Computed values

Q: What does BEEF-vdW give for Mn substituting for Zn (site 3 of 4) in Cd3Zn4O7 in Cm (1 in 12) (remark: doubtful: it includes the strain energy of another functional's geometry)?
A: The substitution energy is -0.16 eV.

Task: estimate the r²SCAN+SOC result for Lu at the Y position in Pd<sub>9</sub>Y<sub>2</sub>La in P4/mmm (site fraction 1/4) (remark: doubtful: it includes the strain energy of another functional's geometry).
Answer: substitution energy -0.14 eV

Task: estimate the r²SCAN+SOC result for I at the Te position in Nb<sub>3</sub>AsTe<sub>3</sub> in P6<sub>3</sub>/m (site fraction 1/18) (remark: doubtful: it includes the strain energy of another functional's geometry).
Answer: substitution energy 0.46 eV

Q: What does r2SCAN give for Sb at the Si position (site 2 of 2) in Ti<sub>2</sub>Si<sub>2</sub>MoC<sub>5</sub> in R3m (site fraction 1/8)?
A: The substitution energy is 2.48 eV.

Task: estimate the MACE-MPA-0 (machine-learned potential) result for Cd at the Mg position in In<sub>3</sub>Pd<sub>4</sub>Mg in I4/mmm (site fraction 1/4).
Answer: substitution energy 0.78 eV

Q: What does PBEsol give for P at the O position (site 3 of 3) in AlWO<sub>4</sub> in C2/m (site fraction 1/24)?
A: The substitution energy is 8.74 eV.

Q: What does r²SCAN+rVV10 give for Ge at the Co position in β-GaCo (site fraction 1/16) (remark: doubtful: the cells may be in different spin or electronic states, so their differences needn't come from the stated change)?
A: The substitution energy is 1.87 eV.

Q: What does HSE06 give for Bi-site Te (Te_Bi) in Rb₂KAu₃Bi₂ in R-3m (substitution level 1/8) (remark: doubtful)?
A: The substitution energy is -0.21 eV.

Task: estimate the PET-OMAD-S+D3(BJ) (machine-learned potential) result for Zn substituting for In (site 1 of 4) in In4Ga4Se7Te in P1 (1 in 8).
Answer: substitution energy 0.37 eV

Q: What does r²SCAN+D3(BJ)-ATM give for Bi substituting for Ir in alpha-Li2IrO3 in C2/m (1 in 6)?
A: The substitution energy is 0.00 eV.

Task: estimate the HSE06 result for Ga at the In position in Sn<sub>2</sub>InNi<sub>3</sub> in P6/mmm (site fraction 1/6).
Answer: substitution energy 0.03 eV

Task: estimate the PBEsol result for Sn at the Nb position in BiNbO<sub>4</sub> (bismuth niobate) in C2/c (site fraction 1/4).
Answer: substitution energy 5.48 eV

Q: What does r²SCAN+rVV10 give for Pt at the Sn position in SnSb<sub>2</sub>Te<sub>4</sub> in R-3m (site fraction 1/4)?
A: The substitution energy is 1.13 eV.

Q: What does PBEsol+D3(BJ) give for Zn at the B position (site 2 of 2) in GaBP<sub>2</sub> in P3m1 (site fraction 1/8) (remark: doubtful: it includes the strain energy of another functional's geometry)?
A: The substitution energy is 0.04 eV.

Task: estimate the r²SCAN+D3(BJ)-ATM result for Ge substituting for In in Cu2InAlTe4 in I-4 (1 in 5) (remark: doubtful: it includes the strain energy of another functional's geometry).
Answer: substitution energy 1.58 eV

Q: What does HSE06 give for Cu at the Sc position in rock-salt scandium monosulfide in Fm-3m (site fraction 1/16) (remark: doubtful)?
A: The substitution energy is 2.26 eV.

Task: estimate the PBEsol result for Ni at the Cu position in CuSrGe in P4/nmm (site fraction 1/8).
Answer: substitution energy -0.16 eV

Task: estimate the GAM result for W substituting for Nb in La3NbO7 in C2221 (1 in 4) (remark: doubtful: it includes the strain energy of another functional's geometry).
Answer: substitution energy 2.96 eV

Q: What does r²SCAN+rVV10 give for Fe at the Ni position (9-fold site) in Ni<sub>4</sub>TiMg<sub>3</sub> in P4/mmm (site fraction 1/16) (remark: doubtful)?
A: The substitution energy is 0.80 eV.

Task: estimate the HSE06 result for V substituting for Mo in MoAl12 in Im-3 (1 in 4) (remark: doubtful).
Answer: substitution energy 0.62 eV

Task: estimate the r²SCAN+SOC result for Mg at the Rh position in RhTi<sub>2</sub> in I4/mmm (site fraction 1/9).
Answer: substitution energy 2.74 eV

Q: What does TM give for Pd substituting for Ni in TaNi in P63/mmc (1 in 18) (remark: doubtful: it includes the strain energy of another functional's geometry)?
A: The substitution energy is 0.25 eV.

Task: estimate the PET-MAD-S 1.6 (machine-learned potential) result for Pb at the Sb position in Ni<sub>3</sub>Sb in Pm-3n (site fraction 1/8).
Answer: substitution energy 1.18 eV

Task: estimate the LDA result for Ni at the Si position (site 2 of 3) in SrSi<sub>6</sub> in Cmcm (site fraction 1/36) (remark: doubtful: it includes the strain energy of another functional's geometry).
Answer: substitution energy -1.22 eV